Simulation summary

## solid Au(CNtBu)(CF3) (CF3 has SMILES F[C-](F)F), molecular crystal, space group P21/c, 8 formula units per primitive cell, an ordered model of a disordered crystal
rev-vdW-DF2 results
lowest Γ-point optical phonon wavenumber: 14 1/cm

## clean (001)-oriented monoclinic HfO₂ surface, O atom (bonded to C and Si, and to 2 Hf of the surface) of intact adsorbed Si(OEt)4, coverage 0.95 per nm²
r2SCAN+rVV10 results
remark: the surface is metastable, as it has a lower form; partly dissociated, with a bond stretched by over 18%; at best metastable, as a reacted form is lower
r(O-C): 1.47 angstrom
r(O-Si): 1.95 angstrom
shortest O(adsorbate)–Hf(surface) bond length: 2.32 angstrom
maximum O–Hf bond distance to the substrate: 2.39 angstrom
height above the topmost non-hydrogen atom of the adsorbate-free surface: 0.6 angstrom

## In-Zn-O in the amorphous phase (In:Zn at. ratio 2:1), O atom (bonded to 3 In and 1 Zn; 3.24 Å from the defect) at interstitial H (charge -1; as H on metal; nearest metals In at 1.9 Å, In at 2.0 Å, Zn at 2.9 Å, In at 3.1 Å and In at 3.1 Å)
r2SCAN meta-GGA results
remark: not checked against measurements; a learned potential made the glass; usually not the lowest form at this charge; without the cell's charged background, about 0.2 eV higher per unit of positive charge; with the core hole its sign may differ
initial-state contribution to the O 1s binding energy shift from the average over O atoms in the defect-free film: -0.63 eV
initial-state O 1s core-level binding energy shift relative to the same atom in the defect-free structure: 0.06 eV

## cubic GaAs (F4̄3m, #216), Mn on Ga's site at the Ga core of the perfect 60° dislocation, Burgers vector 1/2⟨110⟩, line along ⟨110⟩, glide plane (111), core structure: glide set, with a 5/7 ring and a single period, one defect per 16.0 Å of line
HSE06 on r2SCAN geometries results
remark: the same calculation in r2SCAN missed its lab check in Si
segregation energy to the dislocation for charge state 0, sign chosen so that positive means attraction: 0.63 eV

## otherwise Cl-covered Ge(001)-2×1, reaction CH3* + H* → CH4(g) (recombinative desorption) at the two atoms of one dimer (Ge-CH3 and Ge-H), 2.56 nm² cell
RPBE//r2SCAN+rVV10 results
remark: r2SCAN+rVV10 missed its lab check on barriers
forward barrier from the beginning of the reaction path: 2.14 eV
reverse barrier from the adsorbed products: 1.62 eV

## bare α-Al2O3(0001), surface Al atom (bonded to 5 O; 1.5 Å below the adsorbate-free surface's top heavy atom) beside the adsorbed product of the step BCl3 → BCl2* + Cl*, coverage 0.73 per nm²
r2SCAN on r2SCAN+rVV10 geometries results
remark: the product may have lower forms
atoms-in-molecules (AIM) charge on Al in the ground state: 2.50 e
Bader charge of Al with the core hole (hole charge included): 2.96 e

## Ag(100) slab, initially bare, with O surface coverage of 6.0 atoms per square nanometre, reaction 1/2 O2(g) → O(surface), 1.33 nm² cell
rev-vdW-DF2//r2SCAN+rVV10 results
remark: r2SCAN+rVV10 missed its lab check
mean reaction energy between zero coverage and this coverage: -0.65 eV
average reaction energy from 3.0 per nm² to this coverage: -0.48 eV

## reaction Si₃H₈* → SiH₃SiHSiH₃* + H* on Si-terminated CoSi₂(111) precovered with 3.4 (EtCp) per nm², 1.49 nm² cell
harmonic transition-state theory on optB88-vdW//rev-vdW-DF2 results
remark: the same calculation in rev-vdW-DF2 missed its lab check on clean surfaces' barriers; the layer has a lower arrangement that the search missed
log10 of the forward rate constant in s⁻¹ at 200 °C: -9.8
log10 of the forward rate constant in s⁻¹ at 300 °C: -6.3
log10 of the forward rate constant in s⁻¹ at 400 °C: -3.8
log10 of the reactive sticking probability at 300 °C, assuming no blocking by the layer: -17.6

## W2C (P-31m), dissolved Li, rich limits set by the pure elements or spontaneous vacancies, ignoring other compounds
optB86b-vdW on r2SCAN geometries results
remark: not checked against measurements
equilibrium interstitial diffusion activation energy Q in the W-rich limit, measured from its lowest-energy site: 4.45 eV
equilibrium interstitial diffusion activation energy Q in the C-rich limit, measured from its lowest-energy site: 4.53 eV

## adsorbate-free InAs(110), reaction Si2Cl6 → SiCl3* + SiCl3* (dissociative adsorption; SiCl3 = trichlorosilyl), 1.57 nm² cell
ωB97M-V//r2SCAN+rVV10 results
remark: not checked against measurements
adsorption energy before reaction, E(adsorbed) − E(separated): -1.00 eV
reaction energy relative to the separated reactants: -1.64 eV

## amorphous InGaZnO₄ surface with 6.9 OH groups per nm², band of the O-H stretch of OH bonded to Ga and In (one mode per cell) at the reacting site before the step O-H* + WF6 → O-WF5* + HF, 1.2 nm² cell
GGA-PBEsol results
remark: not checked against measurements; one small patch, and a learned potential made the glass
IR intensity per cell with the field normal to the surface: 12 km/mol

## an N vacancy near the interface of Si3N4 on the polar faces of GaN, 1.4 Å into the GaN from interface 1, the Ga face, (0001), of GaN against Si3N4
r2SCAN meta-GGA results
remark: one site in one model; shallow levels aren't counted
preferred charge state in the p-type limit (Fermi level at the GaN VBM): 1 e
stable defect charge state at EF = EC of GaN: 0.00 e